DFT results

## InSb (indium antimonide), Mnᵢ
DD-RSH-CAM results
remark: this charge state isn't settled
distance between Mn and its nearest neighbor Sb in the +2 charge state: 2.85 Å